{"formula": "hexagonal Cs₂SnGe₃O₉", "sg": "No. 176", "xc": "r²SCAN", "enthalpy of formation [eV atom⁻¹]": -1.94}
{"formula": "hexagonal VCl₃", "sg": "No. 193", "xc": "r2SCAN+U+rVV10", "enthalpy of formation [eV atom⁻¹]": -1.45, "observed": "VCl3 (FeCl3 type, R-3): formation enthalpy = -586 kJ/mol"}
{"formula": "rock-salt RbI", "xc": "rev-vdW-DF2", "enthalpy of formation [eV atom⁻¹]": -1.53, "observed": "formation enthalpy = -333.9 kJ/mol (B1, 298.15 K)"}
{"formula": "In4SnTeBr4", "sg": "Imm2", "xc": "HSEsol", "enthalpy of formation [eV atom⁻¹]": -0.59}
{"formula": "rhombohedral RhSCl", "sg": "No. 160", "xc": "r2SCAN+rVV10", "enthalpy of formation [eV atom⁻¹]": -0.79}
{"formula": "tetragonal TlCdF₃", "sg": "No. 99", "xc": "r²SCAN", "enthalpy of formation [eV atom⁻¹]": -2.25}
{"formula": "cubic Cs₂HfF₆", "sg": "No. 225", "xc": "r²SCAN", "enthalpy of formation [eV atom⁻¹]": -3.71}
{"formula": "hexagonal Na₃PrO₃", "sg": "No. 194", "xc": "r²SCAN", "enthalpy of formation [eV atom⁻¹]": -2.00}
{"formula": "monoclinic Ac₃GaO₆", "sg": "No. 14", "xc": "HSE", "enthalpy of formation [eV atom⁻¹]": -2.93}
{"formula": "hexagonal ZrMn₆Sn₆", "sg": "No. 191", "xc": "r²SCAN", "enthalpy of formation [eV atom⁻¹]": -0.14}
{"formula": "In2Te3", "sg": "P21", "xc": "r2SCAN+rVV10", "enthalpy of formation [eV atom⁻¹]": -0.31, "observed": "In2Te3 (F-43m): formation enthalpy = -47.4 kcal/mol, or -0.411 eV/atom (298 K, combustion calorimetry)"}
{"formula": "orthorhombic LaMgZn₂", "sg": "No. 63", "xc": "GGA-PBEsol", "enthalpy of formation [eV atom⁻¹]": -0.25}